crystal & space group & theory & elastic shear modulus [GPa] & elastic modulus [GPa] \\
\hline
BiSb & R3m & r2SCAN+D4 & 21 & 53 \\
Ca4 Ge4 O11 & P1, No. 1 & r2SCAN+rVV10 & 77 & 191 \\
Ba3 O9 Ru2 & R$\bar{3}$m, No. 166 & DFT (r2SCAN) & 51 & 133 \\
Ba1 Mg1 Te2 & Pnma, No. 62 & r2SCAN+rVV10 & 19 & 47 \\
Se4 Tl1 Y1 & P4/nbm, No. 125 & DFT (r2SCAN) & 22 & 57 \\
Al1 C1 Hf1 Ta1 & P$\bar{6}$m2, No. 187 & DFT (r2SCAN) & 125 & 304 \\
In1 O1 Sc2 & Cmcm, No. 63 & DFT (r2SCAN) & 46 & 120 \\
Bi6CoO12 & P-1 & DFT (r2SCAN) & 34 & 88 \\
Cu1 Ga2 Li1 Te4 & I$\bar{4}$, No. 82 & r2SCAN+rVV10 & 20 & 53 \\
Ba2 In1 O6 Sb1 & Fm$\bar{3}$m, No. 225 & r2SCAN+rVV10 & 93 & 233 \\
Al1 V2 & I4/mmm, No. 139 & DFT (r2SCAN) & 90 & 218 \\
Lu1 O4 W1 & P$\bar{1}$, No. 2 & r2SCAN+U & 67 & 177 \\